## AgTh2 (space group I4/mcm), (101) surface plane, t_film = 11.3 Å
r2SCAN+SOC results
remark: doubtful: it includes the strain energy of another functional's geometry
surface energy: 1.29 J/m2

## GeSi4C5 (space group P3m1), aluminum substituting for silicon (AlSi) (site 2 of 4), on 1 of 16 sublattice sites
r2SCAN+rVV10+SOC results
substitution energy: 1.56 eV

## ReLi2Cl6, 2D sheet
DFT-PBE results
ionization energy: 6.56 eV

## Al2In2N3As (space group Cm), (010) surface plane, t_film = 7.0 Å
DFT (LDA) results
remark: doubtful: it includes the strain energy of another functional's geometry
surface energy: 1.00 J/m2

## Zr5Ge3 (space group P6_3/mcm), tin substituting for germanium (SnGe), 16.7% Sn doping
PW91 results
density of states within about 0.4 eV of the Fermi level: 0.529 states/eV per atom

## Pt2CuAl6 (space group P-3m1), (10-10) surface, 10.8 Å film
DFT-PBE results
mean distance to the nearest neighbour: 2.498 Å
distance between the film's outermost nuclei: 9.472 Å
shortest distance between two atoms: 2.430 Å

## NiTiSi2 (space group Pmn2_1), (100) surface plane, t_film = 5.7 Å
DFT (LDA) results
density of states within about 0.2 eV of the Fermi level: 0.724 states/eV per atom

## TaNbN2 (space group Imm2), (100) surface, 8.9 Å film
WC results
work function: 3.93 eV